Within optB88-vdW//rev-vdW-DF2, the reaction Ti(CH3CH(CH3)O)4* → Ti(CH3CH(CH3)O)3(CH3C(CH3)O)* + H* on Si-terminated C54-TiSi2(111) precovered with 13.2 H per nm² (simulation cell of 1.82 nm² in the surface plane) (remark: the same calculation in rev-vdW-DF2 missed its lab check on clean surfaces' barriers; the layer has a lower arrangement that the search missed; the surface itself rearranges; the layer rearranges into a higher form than its reference, and a lower one may exist; the search may have missed a lower arrangement of the layer; may include a further rebuilding of the surface) is found to have an E$_{a}$,app (from the gas-phase reactant) of -0.40 eV and a transition-state energy relative to that on the clean surface, both referenced to the gas phase of 0.55 eV.

Vacancy-mediated migration of Ag in Mo$_{3}$Si (Pm$\bar{3}$n, no. 223) (substitutional on the Mo site, paired with V_Mo) was studied in r²SCAN (remark: not checked against measurements; an upper bound; activation energies built on it missed their lab check), where its energy barrier for migration parallel to [010] equals 3.39 eV, its upper bound on the barrier to 3D long-range migration, E$_{m}$ equals 3.68 eV and its maximum saddle-point energy of the dopant-moving jumps, with the lowest dopant–vacancy pair as zero equals 1.85 eV.

Al(CH$_{3}$)$_{2}$Cl on the (100) surface of rhodium was studied in rev-vdW-DF2 (remark: some starts fell apart, so it may be short-lived), where its minimum bond length from adsorbed-species aluminum to surface rhodium equals 2.43 Å, its minimum bond length from adsorbed-species carbon to surface rhodium equals 2.15 Å, its minimum bond length from adsorbed-species chlorine to surface rhodium equals 2.57 Å, its longest Al-C bond length in the adsorbate equals 2.35 Å and its d_Al–Cl of the adsorbed species equals 2.23 Å.

the reaction SiH$_{2}$I$_{2}$* → SiH$_{2}$I* + I* on Ni-terminated δ-Ni$_{2}$Si(100) (axes b < a < c) precovered with 2.9 PF$_{3}$ per nm² (simulation cell of 1.05 nm² in the surface plane) was studied in harmonic transition-state theory on r2SCAN+rVV10//rev-vdW-DF2 (remark: the same calculation in rev-vdW-DF2 missed its lab check on clean surfaces' barriers; the layer rearranges into a higher form than its reference, and a lower one may exist), where its log10 k$_{b}$ (s⁻¹ per site, unit coverages) at 300 °C equals 1.4 and its log₁₀ of the reaction probability per gas-surface collision at 300 °C, without blocking by the layer equals 0.0.